HSE06 ΔSCF on r2SCAN+rVV10 geometries gives a surface Hf atom (bonded to 6 O, and to N of the adsorbate; 1.0 Å below the adsorbate-free surface's top heavy atom; one of 2 alike) beside the adsorbed product of the step O-H* + ZrCp(NMe2)3 → O-Zr(C5H5)(NMe2)2* + HNMe2 on monoclinic HfO2(001) hydroxylated to 7.6 bridged OH groups/nm² (coverage = 0.95/nm2) (remark: its lab check passed, but had no case like this; the product may have lower forms; less sure for a transition metal in a compound) a binding energy offset of the hafnium 4f7/2 photoemission peak from the substrate's own peak of 0.10 eV.